[rev-vdW-DF2] IrTaHf₂ in P4/mmm, neutral Ta_Ir, vs. pure elements, 32 atoms/cell (remark: doubtful: it includes the strain energy of another functional's geometry): formation enthalpy = 2.58 eV
[r2SCAN] K2Se5 in C2/m, (010) surface, 12.4 Å film: electron affinity χ = 3.57 eV
[r2SCAN+D3(BJ)] ordered GaTe₀.₅Se₀.₅ in Pnma, sheet, 1 layer thick (remark: doubtful): orientationally averaged effective hole mass (harmonic average) = 2.767 m0
[PBE0] cotunnite HfO₂: computed largest energy gap near the Fermi level = 5.594 eV, computed electronic gap between occupied and empty levels = 5.594 eV; vs measured: HfO2 (monoclinic, P21/c): band gap = 5.7 eV
[HSE06] Al₆Au₂Pd(100) surface in Immm, 6.3 Å thick (remark: doubtful): DOS near E_F (about ±0.2 eV) = 0.255 states/eV per atom
[r2SCAN+rVV10] Pb₂GeBr₆ in P3̄1m, sheet, 2-layer-thick film: mean distance to the closest neighbouring atom = 2.835 Å, out-of-plane distance between the outermost atoms = 9.655 Å, mean interlayer distance = 6.345 Å
[PBEsol] Al₄Ga₃P₇ in Imm2, Zn_Al (site 1 of 2), 1-in-8 replacement: substitution energy = 1.45 eV
[r2SCAN] AgPd₆Mn₂(100) surface in C2/m, 12.3 Å thick (remark: not the ground state): DOS near E_F (about ±0.2 eV) = 0.552 states/eV per atom, DOS spin polarization near E_F = -21.76 %, maximum local spin moment = 4.394 Bohr magnetons
[HSE06] MnSc₃N in R3̄c (remark: doubtful: it includes the strain energy of another functional's geometry): E_form = -0.81 eV/atom
[r2SCAN] Ga₃V₄Si₅ in P1: DOS near E_F (about ±0.4 eV) = 0.459 states/eV per atom
[r2SCAN] PtMo₁₂Ge₃ in Pmmm: DOS near E_F (about ±0.4 eV) = 0.503 states/eV per atom
[MACE-MPA-0 (machine-learned potential)] wolframite-type NbGaO₄(001) surface, 12.4 Å thick: surface energy σ = 0.98 J m-2
[r2SCAN] Ga₂Al₂InBP₆ in Cm: E_form = -0.40 eV/atom
[r2SCAN] VTi₃N₄ in Cmmm, neutral Vac_V, calculated in a cell of 32 atoms: DOS near E_F (about ±0.4 eV) = 0.435 states/eV per atom
[HSE06] Pt₂GeSi₂ in P1̄, neutral V_Si (4-fold site), calculated in a cell of 30 atoms: DOS near E_F (about ±0.4 eV) = 0.263 states/eV per atom
[LDA] delta-Pd2Al3 in P-3m1 (remark: doubtful: it includes the strain energy of another functional's geometry): E_form = -0.82 eV/atom
[HSE06] Al₃In₃P₅As in P1, Si_In (site 2 of 3), 1-in-6 replacement (remark: doubtful): computed largest energy gap near the Fermi level = 1.530 eV, total spin moment m_s of the cell = 0.000 Bohr magnetons, maximum local spin moment = 0.000 Bohr magnetons
[HSE06] Al3BN2P2 in P3m1, neutral N vacancy (next to 1 B), 32-atom cell: DOS near E_F (about ±0.4 eV) = 0.112 states/eV per atom
[PBEsol] CoZrMg in Cmcm, neutral V_Co, vs. pure elements, 36 atoms/cell: formation enthalpy = 1.20 eV
[N12] InIr₄Y₅(110) surface in P4/mmm, 4.7 Å thick (remark: doubtful): DOS near E_F (about ±0.2 eV) = 0.535 states/eV per atom
[HSE06] Fe₂CuInSe₄ in I4̄2m, Cd_In, 1-in-4 replacement (remark: doubtful: the run may have ended in a false, metastable or unconverged electronic or spin state): computed largest energy gap near the Fermi level = 1.558 eV, computed electronic gap between occupied and empty levels = 0.000 eV
[PBEsol] Ni₃La₄O₈ in I4/mmm, Se_Ni (site 2 of 2), 1-in-6 replacement: DOS near E_F (about ±0.4 eV) = 0.222 states/eV per atom, total spin moment m_s of the cell = 2.219 Bohr magnetons, maximum local spin moment = 0.473 Bohr magnetons
[PBEsol] Ba3Ga2, (110) film, about 12 Å thick, with Ca for the outermost Ba: mean distance to the closest neighbouring atom = 3.013 Å, out-of-plane distance between the outermost atoms = 9.837 Å, d_NN between a substituted site and the rest of the film = 3.101 Å
[optB88-vdW] AgAu3Sn in C2/c, (001) surface, 9.7 Å film (remark: doubtful: the cells may differ in a second way, such as a distortion that only some of them made, so their differences needn't come from the stated change): DOS near E_F (about ±0.2 eV) = 0.281 states/eV per atom
[SOGGA] CrMnIrSi, (110) film, about 8 Å thick, with Ti for the outermost Cr (remark: doubtful): work function φ = 4.38 eV
[MS-B86bl] ScYO₂ in R3̄m, neutral V_Sc, calculated in a cell of 28 atoms (remark: doubtful: the moment doesn't fit the electron count, so bands are partly filled on this k-mesh): computed electronic gap between occupied and empty levels = 0.000 eV
[SG4] CuNiBa₆(101̄0) surface in P3̄1c, 13.2 Å thick: DOS near E_F (about ±0.2 eV) = 0.951 states/eV per atom
[r2SCAN] YSi₃ in I4/mmm, Ti_Y (17-fold site), 1-in-8 replacement: substitution energy = 1.86 eV
[PBEsol] In2AlPAs2 in P1, Zn substituting for Al (next to 4 As), 1 in 4: computed largest energy gap near the Fermi level = 0.465 eV, computed electronic gap between occupied and empty levels = 0.000 eV
[SevenNet-0 (machine-learned potential)] AgYLaMg(110) surface in P4mm, 7.9 Å thick: surface energy σ = 0.58 J m-2
[r2SCAN+rVV10] Al₃GaIn₄P₈ in Cm, neutral P_In (site 2 of 3), vs. pure elements, 32 atoms/cell: formation enthalpy = 2.51 eV
[HSE06] Sn₂Ir₂Zn(0001) surface in P3̄m1, 11.0 Å thick: work function φ = 4.40 eV